Calculated properties

According to HISS, Ti3Al [I4/mmm] (on the lattice of Ti3In) has a near-Fermi-level density of states (DOS, window half-width ≈ 0.2 eV) of 0.595 states/eV per atom and a mean Fermi velocity ⟨vF⟩ of 3.770 10⁵ m/s.
According to DFT-PBEsol, AuPt [R-3m] has a V/N of 16 Å³/atom.
At the AM05 level, NiCuSn4 [P4/mmm] (+3.6% shear strain between [110] and [001]) shows a near-Fermi-level density of states (DOS, window half-width ≈ 0.2 eV) of 0.371 states/eV per atom and a tangential stress of 0.962 GPa.
According to optB88-vdW, Al4Fe5Si [P4/mmm] has a net magnetization of 0.2 Bohr magnetons per atom.